Calculations on orthorhombic ZnSiSbP in I2₁2₁2₁ with DD-r²SCANH with spin-orbit coupling yield a calculated electronic band gap of 0.96 eV.

Calculations on orthorhombic Sr₃P₄ in Fdd2 with r²SCAN yield a calculated electronic band gap of 1.12 eV.

With r²SCAN, we obtain for Ca3NBr3 in P21/m a calculated electronic band gap of 3.00 eV.

Calculations on orthorhombic ZrSbSe in Pnma with HSE yield a calculated electronic band gap of 0.00 eV.

Calculations on orthorhombic HfSnO₄ in Cmmm with evGW0 yield a calculated electronic band gap of 4.97 eV.

Calculations on zinc-blende AlAs in F-43m (start: r²SCAN) with GW (G0W0 from r²SCAN) yield a calculated electronic band gap of 2.45 eV. Experimentally, it has a band gap of 2.15 eV (zincblende, 298 K).

Calculations on cubic Mg₃HgTe₄ in P-43m with HSE yield a calculated electronic band gap of 1.95 eV.

Calculations on orthorhombic ZrFeSi in Pnma with r²SCAN yield a calculated electronic band gap of 0.00 eV.